DFT results

Calculations on the thermal ALD cycle MoOCl₄ / purge / B₂H₆ / purge for Mo on Mo(321) (doses: 10 Pa for 2 s then 100 Pa for 10 s, with 5 s purges) with a mean-field microkinetic model on RPBE//rev-vdW-DF2 (worse than guessing on published processes) (remark: this model missed its lab check; every site acts as a step edge in the model; saturation is unsure, as dense layers rebuild the surface; etching, with solid MoB favoured; that may be false, as this functional puts deposition too far uphill; etching may be this functional's error) yield a net Mo gain per ALD cycle at a substrate temperature of 400 °C of -32000 atoms/nm².
With a mean-field microkinetic model on rev-vdW-DF2 (worse than guessing on published processes), we obtain for thermal ALD of Mo3Si on Si-terminated Mo3Si(110) from Mo((CH3)3CN)2(N(CH3)2)2, then Si3H8 (doses: 10 Pa for 2 s then 100 Pa for 10 s, with 5 s purges) (remark: this model missed its lab check; growth from the precursor alone may be false; the model has no sink for the precursor's carbon, so any that stays limits growth; saturation is unsure, as dense layers rebuild the surface; unlimited, CVD-like growth from an endless supply of gas, off the film's composition, with solid C favoured; the precursor alone deposits more if its residues can form a compound) a net Mo gain per ALD cycle at a substrate temperature of 400 °C of 99 atoms/nm² and a net Si gain per ALD cycle at a substrate temperature of 400 °C of 200 atoms/nm².
With a mean-field microkinetic model on rev-vdW-DF2 (worse than guessing on published processes), we obtain for thermal ALD of MoSi2 on Si-terminated hexagonal MoSi2(10-11) from MoCl4, then SiCl4, then H2 (doses: 10 Pa for 2 s then 100 Pa for 10 s then 100 Pa for 10 s, with 5 s purges) (remark: this model missed its lab check; some by-products' volatility is assumed; saturation is unsure, as dense layers rebuild the surface; no growth of MoSi2; that may be false, as this functional puts deposition too far uphill; not yet steady) a net Mo gain per ALD cycle at a substrate temperature of 100 °C of 0.00 atoms/nm² and a net Si gain per ALD cycle at a substrate temperature of 100 °C of 0.00 atoms/nm².